HSE06 + SOC gives CdMgTe (Cd content 68.75%)/InGaSb (In content 93.75%) on Cd0.6875Mg0.3125Te(110) an E_v(Cd0.6875Mg0.3125Te) - E_v(In0.9375Ga0.0625Sb) of -0.945 eV, a calculated band gap E_g of Cd0.6875Mg0.3125Te of 1.743 eV and a calculated band gap E_g of In0.9375Ga0.0625Sb of 0.057 eV.